## Na3Ti8N12 (No. 164)
DFT (r2SCAN) results
volume: 11.1 Å³ per atom

## W7ReSi4 (P4mm)
DFT (r2SCAN) results
modulus of rigidity (G): 182 GPa
Young's modulus (Y): 450 GPa

## InBS3 (No. 167)
r2SCAN+rVV10 results
density: 3.78 g/cm^3
energy above the convex hull of competing phases: 61 meV atom⁻¹
cohesion energy: 4.20 eV/atom

## BeSi3B21As3 (Cm)
r2SCAN+rVV10 results
density: 3.24 g/cm^3
cohesion energy: 5.82 eV/atom